First-principles data

When IrF adsorbed on Ir(211) precovered with 16.4 B per nm² (1.09 nm² cell) is calculated with rev-vdW-DF2, the net Bader charge on the adsorbate is -0.49 e, the work function change on adsorption is 0.21 eV and the highest harmonic wavenumber of the adsorbate is 598 cm-1.
When OH adsorbed on dried amorphous SiO2, with strained, exposed Si and 1.4 free OH per nm² (coverage 0.69 per nm², intact) is calculated with r2SCAN+rVV10 (remark: one small patch, and a learned potential made the glass; the surface is metastable, as it has a lower form), the net Bader charge on the adsorbate is -0.82 e, the vacuum level shift on adsorption is 0.10 eV and the magnitude of the adsorbate's Hirshfeld spin moment is 0.00 μB.
We ran r2SCAN+rVV10 on BCl3 adsorption on Si(100)-2×1 with a single Cl on each atom of every dimer (coverage 0.85 per nm², intact) and found that its net Bader charge on the adsorbate is 0.00 e and its vacuum level shift on adsorption is 0.04 eV.
We ran rev-vdW-DF2 on atomic Al adsorbed on Mo(321) precovered with 5.4 Al per nm² (1.11 nm² cell) and found that its net Bader charge on the adsorbate is 0.38 e, its work function change on adsorption is -0.08 eV and its highest harmonic wavenumber of the adsorbate is 255 cm-1.
When Rh(cod)Cp adsorbed on Rh(111) precovered with 5.7 NH per nm² (1.57 nm² cell, cod: 1,5-cyclooctadiene) is calculated with rev-vdW-DF2, the net Bader charge on the adsorbate is -0.02 e, the work function change on adsorption is -0.02 eV and the highest harmonic wavenumber of the adsorbate is 3153 cm-1.
When Cl2/(2×2)-O/Ru(0001) with a quarter monolayer of hcp-site O (coverage 0.99 per nm², intact) is calculated with r2SCAN+rVV10 (remark: a lower site may have been missed; at best metastable, as a reacted form is lower in r2SCAN+rVV10), the net Bader charge on the adsorbate is -0.04 e and the work function change on adsorption is 0.28 eV.
We ran rev-vdW-DF2 on N(CH3)2 on the Si-precovered (14.5 atoms nm⁻²), Si-terminated tetragonal MoSi2(112) surface (1.65 nm² cell) (remark: the surface itself rearranges; the search may have missed a lower arrangement of the layer) and found that its net Bader charge on the adsorbate is -0.70 e, its work function change on adsorption is -0.27 eV and its highest harmonic wavenumber of the adsorbate is 2998 cm-1.
We ran r2SCAN+rVV10 on atomic F adsorbed on bare Ge(111), with adatoms and rest atoms (2×2) (coverage 0.60 per nm²) (remark: the gap nearly closes, so it's sensitive to the cell and method) and found that its net Bader charge on the adsorbate is -0.73 e, its vacuum level shift on adsorption is 0.14 eV and its magnitude of the adsorbate's Hirshfeld spin moment is 0.00 μB.